rhombohedral BaOsF6 [R-3m], at a pressure of 10 GPa / r2SCAN+D3(BJ)-ATM (remark: doubtful: the result may have an error that comes from the set-up or the analysis) / largest atomic spin magnetic moment: 1.185 Bohr magnetons